We ran DFT (r2SCAN) on GaIrLaCa [Amm2, #38] and found that its imaginary dielectric function ε<sub>2</sub> (interband only) at 3 eV is 11 and its imaginary dielectric function ε<sub>2</sub> (interband only) at 5 eV is 4.6.

We ran DFT (r2SCAN) on Pd2TeO6 [P42/mnm] and found that its imaginary dielectric function ε<sub>2</sub> (interband only) at 3 eV is 5.6 and its imaginary dielectric function ε<sub>2</sub> (interband only) at 5 eV is 5.2.

When InCaSe<sub>2</sub> [P4/mmm, #123] is calculated with r²SCAN+rVV10, the imaginary dielectric function ε<sub>2</sub> (interband only) at 3 eV is 9.6 and the imaginary dielectric function ε<sub>2</sub> (interband only) at 5 eV is 6.7.

When Y<sub>8</sub>BTe<sub>4</sub>S<sub>3</sub> [R-3m, #166] is calculated with r²SCAN+rVV10, the imaginary dielectric function ε<sub>2</sub> (interband only) at 3 eV is 5.1 and the imaginary dielectric function ε<sub>2</sub> (interband only) at 5 eV is 8.4.